Calculated properties

Formula	System	Method	Result
transition state in the aqueous cleavage of the Si-Si bond of Si(SiH3)F2-SiH3 (a cluster model of silicon) by HF	no further explicit waters, etchant at 1 mol/L, direct path with no adduct; at this point: Si-F forms, Si-Si breaks and H transfer	B3LYP-D4/C-PCM	Si–Si_LG distance (LG: leaving group) 2.619 angstrom; absolute value of the imaginary frequency 1244 1/cm; Si-F distance (forming bond) 2.153 angstrom; bond angle between the attacking and departing groups 79 deg
transition state in the aqueous oxidation of the Si-Si bond of Si(BH3⁻)(SiH3)(OH)-SiH3 (a cluster model of silicon with boron) by H2O2	3 further explicit waters, etchant at 1 mol/L, one-step oxidation; at this point: 2 Si-O bonds form, Si-Si breaks, O-O breaks and 5 H transfers	B3LYP-D4/C-PCM	Si–Si_LG distance (LG: leaving group) 2.468 angstrom; absolute value of the imaginary frequency 585 1/cm; Si-O distance (forming bond) 2.764 angstrom; bond angle between the attacking and departing groups 47 deg
SiH₂(OH)-SiH₃(aq)	reactant state, dash marks the bond to be attacked	B3LYP-D4/C-PCM	Si–Si_LG distance (LG: leaving group) 2.346 angstrom
the first intermediate in the aqueous oxidation of the Si-Si bond of SiH(SiH3)F-SiH3 (a cluster model of silicon) by HO2⁻	3 further explicit waters, etchant at 1 mol/L, multistep oxidation; at this point: adduct	B3LYP-D4/C-PCM	Si–Si_LG distance (LG: leaving group) 2.354 angstrom; length of the new Si-O bond 2.086 angstrom; angle between the newly formed bond and the leaving-group bond 88 deg
activated complex through which Si₂H₆ oxidatively adds to Ir(CH₂CHCH₂)(CO)₂ in the gas phase to yield Ir(CH₂CHCH₂)(SiH₃)₂(CO)₂	on the S = 0 spin surface	ωB97X-D3(BJ)	Si–Si distance of the bond being broken 2.37 angstrom; Mayer bond order for the silicon–silicon bond being cleaved 0.92; Ir-Si distance (shorter forming bond) 2.91 Å; Ir-Si Mayer bond order (shorter forming bond) 0.16; Ir-Si distance (longer forming bond) 2.98 Å; Ir-Si Mayer bond order (longer forming bond) 0.12
the first transition state in the aqueous oxidation of the Si-Si bond of Si(OH)2F-SiH3 (a cluster model of silicon) by HO2⁻	3 further explicit waters, etchant at 1 mol/L, multistep oxidation; at this point: Si-O forms	B3LYP-D4/C-PCM	Si–Si_LG distance (LG: leaving group) 2.329 angstrom; absolute value of the imaginary frequency 75 1/cm; Si-O distance (forming bond) 2.421 angstrom; bond angle between the attacking and departing groups 74 deg
gaseous Si5H12	-	PBE0-D3(BJ)	Si-Si distance (centre to ligand) 2.336 Å; IAO charge on the central Si -0.14 e; QTAIM atomic charge q(Si) at the central atom -0.01 e
first intermediate in the aqueous cleavage of the Si-Si bond of SiH2(OH)-SiH2OH (a cluster model of silicon) by OH⁻	3 further explicit waters, etchant at 1 mol/L, associative path; at this point: adduct	B3LYP-D4/C-PCM	Si–Si_LG distance (LG: leaving group) 2.353 angstrom
the intermediate in the aqueous cleavage of the Si-Si bond of Si(SiH3)3-SiH3 (a cluster model of silicon) by water	3 further explicit waters, in pure water, direct path with no adduct; at this point: with the bond broken and a new group on the center	B3LYP-D4/C-PCM	Si–Si_LG distance (LG: leaving group) 3.993 angstrom; length of the new Si-O bond 1.687 angstrom; angle between the newly formed bond and the leaving-group bond 50 deg
first transition state in the aqueous oxidation of the Si-Si bond of SiF-Si under the dimer of a nine-atom cage cut from Si(100) and capped with H (a cluster model of silicon) by HO2⁻	3 further explicit waters, etchant at 1 mol/L, multistep oxidation; at this point: Si-O forms	B3LYP-D4/C-PCM	Si–Si_LG distance (LG: leaving group) 2.349 angstrom; absolute value of the imaginary frequency 70 1/cm; Si-O distance (forming bond) 2.524 angstrom; bond angle between the attacking and departing groups 74 deg
intermediate in the aqueous oxidation of the Si-Si bond of SiH2(OH)-SiH2SiH3 (a cluster model of silicon) by peracetic acid	3 further explicit waters, etchant at 1 mol/L, multistep oxidation; at this point: adduct	B3LYP-D4/C-PCM	Si–Si_LG distance (LG: leaving group) 2.348 angstrom
first transition state in the aqueous cleavage of the Si-Si bond of SiH(OSiH3)2-SiH3 (a cluster model of silicon's native oxide) by HF	3 further explicit waters, etchant at 1 mol/L, associative path; at this point: Si-F forms and 2 H transfers	B3LYP-D4/C-PCM	Si–Si_LG distance (LG: leaving group) 2.353 angstrom; absolute value of the imaginary frequency 515 1/cm; Si-F distance (forming bond) 1.935 angstrom; bond angle between the attacking and departing groups 83 deg
second transition state in the aqueous cleavage of the Si-Si bond of Si(SiH3)2(OH)-SiH3 (a cluster model of silicon) by F⁻ with NH4⁺	3 further explicit waters, etchant at 1 mol/L, its parts already together, associative path; at this point: Si-Si breaks	B3LYP-D4/C-PCM	Si–Si_LG distance (LG: leaving group) 3.482 angstrom; absolute value of the imaginary frequency 83 1/cm
intermediate in the aqueous oxidation of the Si-Si bond of Si(SiH3)F2-SiH3 (a cluster model of silicon) by H2SO5	3 further explicit waters, etchant at 1 mol/L, its parts already together, multistep oxidation; at this point: adduct	B3LYP-D4/C-PCM	Si–Si_LG distance (LG: leaving group) 2.366 angstrom; length of the new Si-O bond 1.917 angstrom; angle between the newly formed bond and the leaving-group bond 85 deg
intermediate in the aqueous oxidation of the Si-Si bond of SiH2(OH)-SiH(SiH3)2 (a cluster model of silicon) by HO2⁻	3 further explicit waters, etchant at 1 mol/L, multistep oxidation; at this point: adduct	B3LYP-D4/C-PCM	Si–Si_LG distance (LG: leaving group) 2.379 angstrom
intermediate in the aqueous oxidation of the Si-Si bond of SiHF2-SiH3 (a cluster model of silicon) by H2O2	3 further explicit waters, etchant at 1 mol/L, multistep oxidation; at this point: adduct	B3LYP-D4/C-PCM	Si–Si_LG distance (LG: leaving group) 2.365 angstrom; length of the new Si-O bond 1.838 angstrom; angle between the newly formed bond and the leaving-group bond 87 deg
first intermediate in the aqueous cleavage of the Si-Si bond of Si(SiH3)2(OH)-SiH3 (a cluster model of silicon) by OH⁻	3 further explicit waters, etchant at 1 mol/L, associative path; at this point: adduct	B3LYP-D4/C-PCM	Si–Si_LG distance (LG: leaving group) 2.500 angstrom
second intermediate in the aqueous cleavage of the Si-Si bond of Si(OH)-Si under the dimer of a nine-atom cage cut from Si(100) and capped with H (a cluster model of silicon) by F⁻	3 further explicit waters, etchant at 1 mol/L, associative path; at this point: with the bond broken and a new group on the center	B3LYP-D4/C-PCM	Si–Si_LG distance (LG: leaving group) 3.955 angstrom; length of the new Si-F bond 1.638 angstrom; angle between the newly formed bond and the leaving-group bond 152 deg
intermediate in the aqueous oxidation of the Si-Si bond of Si(SiH3)2(OH)-SiH3 (a cluster model of silicon) by HO2⁻	3 further explicit waters, etchant at 1 mol/L, multistep oxidation; at this point: adduct	B3LYP-D4/C-PCM	Si–Si_LG distance (LG: leaving group) 2.358 angstrom
the transition state in the aqueous cleavage of the Si-Si bond of SiH2(SiH3)-SiH3 (a cluster model of silicon) by HF	no further explicit waters, etchant at 1 mol/L, direct path with no adduct; at this point: Si-F forms, Si-Si breaks and H transfer	B3LYP-D4/C-PCM	Si–Si_LG distance (LG: leaving group) 2.625 angstrom; absolute value of the imaginary frequency 956 1/cm; Si-F distance (forming bond) 2.448 angstrom; bond angle between the attacking and departing groups 74 deg
first intermediate in the aqueous cleavage of the Si-Si bond of SiH(GeH3)2-SiH3 (a cluster model of SiGe) by F⁻	3 further explicit waters, etchant at 1 mol/L, associative path; at this point: adduct	B3LYP-D4/C-PCM	Si–Si_LG distance (LG: leaving group) 2.340 angstrom; length of the new Si-F bond 1.920 angstrom; angle between the newly formed bond and the leaving-group bond 92 deg
first intermediate in the aqueous cleavage of the Si-Si bond of SiF2-Si on an edge of a ten-atom cage cut from silicon and capped with H, as on a (100) face (a cluster model of silicon) by OH⁻	3 further explicit waters, etchant at 1 mol/L, associative path; at this point: adduct	B3LYP-D4/C-PCM	Si–Si_LG distance (LG: leaving group) 2.364 angstrom; length of the new Si-O bond 1.698 angstrom; angle between the newly formed bond and the leaving-group bond 124 deg
intermediate in the aqueous oxidation of the Si-Si bond of Si(OH)3-SiH3 (a cluster model of silicon) by H2O2 with F⁻	3 further explicit waters, etchant at 1 mol/L, its parts already together, multistep oxidation; at this point: adduct	B3LYP-D4/C-PCM	Si–Si_LG distance (LG: leaving group) 2.371 angstrom
the third transition state in the aqueous cleavage of the Si-Si bond of Si(OSiH3)3-SiH3 (a cluster model of silicon under its native oxide) by F⁻	3 further explicit waters, etchant at 1 mol/L, associative path; at this point: H transfer	B3LYP-D4/C-PCM	Si–Si_LG distance (LG: leaving group) 4.109 angstrom; absolute value of the imaginary frequency 1316 1/cm